formula & symmetry & method & result \\
\hline
(116)-oriented RuIr2Zn9 surface & No. 139 & DFT-r2SCAN & E_vac − EF 4.6 eV \\
ordered Rb0.5Li0.5Ba0.5Ca0.5H3 & No. 216 & DFT-r2SCAN & density ρ 2.95 g/cm³; cohesive energy 2.54 eV atom⁻¹ \\
Lu6Mg3O2N2Se6F2 & No. 2 & r2SCAN+rVV10 & density ρ 7.63 g/cm³; decomposition energy (negative if stable) 44 meV atom⁻¹; cohesive energy 5.67 eV atom⁻¹ \\
(221)-oriented La3ScO surface & No. 221 & r2SCAN+rVV10 & E_surf 1.2 J/m² \\